{"formula": "N2 Zr3", "sg": "R-3c", "case": "Pb at the Zr position (PbZr), Pb doping level: 16.7%", "xc": "r²SCAN", "N(E) within ~0.4 eV of EF [states/eV per atom]": 0.337}
{"formula": "Ni12 P5", "sg": "P-1", "case": "neutral vacant P site (VP) (10-fold site), 34-atom supercell, P-rich conditions", "xc": "LDA", "remark": "doubtful: it includes the strain energy of another functional's geometry", "ΔEf [eV]": 2.99}
{"formula": "Cu1 Ir2 Ni1 Ti12", "sg": "Fm-3", "xc": "r²SCAN", "volume [Å^3/atom]": 15.4}
{"formula": "Al2Te2BrI", "sg": "Cm", "case": "P substituting for Te (site 1 of 2), 1 in 12", "xc": "LDA", "energy of substitution [eV]": 1.45}
{"formula": "A15 Ta3Au", "sg": "Pm-3n", "case": "Fe substituting for Au, 1 in 8", "xc": "BEEF-vdW", "remark": "doubtful: it includes the strain energy of another functional's geometry", "energy of substitution [eV]": -0.45}
{"formula": "Au1 Cu5 Sn6", "sg": "P-3m1", "case": "Sb at the Sn position (SbSn) (site 2 of 3), Sb doping level: 16.7%", "xc": "optB88-vdW", "N(E) within ~0.4 eV of EF [states/eV per atom]": 0.395}
{"formula": "Ir1 Rh1 W1", "sg": "P21/m", "xc": "PBEsol", "ΔHf [eV/atom]": -0.28}
{"formula": "Au3 Li1 Na2", "sg": "P63/mmc", "case": "Mg at the Na position (MgNa), sublattice concentration 1/12", "xc": "r2SCAN+SOC", "remark": "doubtful: it includes the strain energy of another functional's geometry", "energy of substitution [eV]": 0.06}
{"formula": "Al1 Au3 In1", "sg": "P21/m", "xc": "PBEsol", "volume [Å^3/atom]": 18.6}
{"formula": "Au3 Ba1 Si1 (100) surface", "sg": "I4mm", "case": "slab thickness = 4.7 Å", "xc": "r²SCAN", "surface energy σ [J m-2]": 0.72}
{"formula": "Mn2 Se4 Ti1 (010) surface", "sg": "Cm", "case": "slab thickness = 5.2 Å", "xc": "PBEsol", "total magnetic moment per atom [μB/atom]": 0.93}
{"formula": "Cu2 Se3 Si1 (100) surface", "sg": "Cmc21", "case": "slab thickness = 11.5 Å", "xc": "HSE06", "calculated bandgap energy [eV]": 2.12}
{"formula": "V1 W1", "case": "thin (100)-oriented layer, around 8 angstroms thick, outermost vanadium swapped out for tantalum", "xc": "r²SCAN", "N(E) within ~0.2 eV of EF [states/eV per atom]": 0.991}
{"formula": "Ge3 Ni2 Ta1", "sg": "P4/mmm", "xc": "BEEF-vdW", "N(E) within ~0.4 eV of EF [states/eV per atom]": 0.576}
{"formula": "Cu2 Fe4 Pt3", "sg": "C2/m", "xc": "PBEsol", "N(E) within ~0.4 eV of EF [states/eV per atom]": 0.784, "near-EF spin polarization [%]": -46.52, "largest local magnetic moment (spin contribution) [μ_B]": 2.763}
{"formula": "Al1 Ca1 Cu1", "sg": "I4/mmm", "case": "neutral interstitial Cu (Cu_i), relative to the pure elements, supercell of 30 atoms", "xc": "LDA", "remark": "doubtful: it includes the strain energy of another functional's geometry", "ΔEf [eV]": 0.47}
{"formula": "K4OBr2", "sg": "I4/mmm", "case": "(100) surface, 7.7 Å film", "xc": "PBEsol+D3", "remark": "doubtful: it includes the strain energy of another functional's geometry", "surface energy σ [J m-2]": 0.37}
{"formula": "Ag1 Co1 Y4 (100) surface", "sg": "C2/c", "case": "slab thickness = 8.1 Å", "xc": "HISS", "calculated bandgap energy [eV]": 0.00}
{"formula": "Ca6 Ir1 Pd3 Sr4", "sg": "P1", "xc": "r²SCAN", "ΔHf [eV/atom]": -0.40}
{"formula": "Au5 Pd4", "case": "thin (001)-oriented layer, roughly 12 Å in thickness, a {100} face of the cubic parent, outermost gold substituted with silver", "xc": "r²SCAN", "work function Φ [eV]": 4.81}
{"formula": "ordered Hf0.5Zr0.5SSe", "case": "Te at the S position (TeS) (next to 2 Hf and 1 Zr) in a sheet, sublattice concentration 1/12", "xc": "r²SCAN", "remark": "doubtful", "ionization potential (IP) [eV]": 6.09}
{"formula": "RuIrO4", "sg": "I41md", "case": "(110) surface, 4.5 Å film", "xc": "optPBE-vdW", "N(E) within ~0.2 eV of EF [states/eV per atom]": 0.877}
{"formula": "PtNiCu2", "sg": "I4/mmm", "case": "neutral Ni-on-Cu antisite, 32-atom cell", "xc": "HSE06", "remark": "doubtful: the cells may be in different spin or electronic states, so their differences needn't come from the stated change", "N(E) within ~0.4 eV of EF [states/eV per atom]": 0.268}
{"formula": "Ga3 Rh1 Sr1 (100) surface", "sg": "I4mm", "case": "slab thickness = 6.5 Å", "xc": "HSE06", "work function Φ [eV]": 3.58}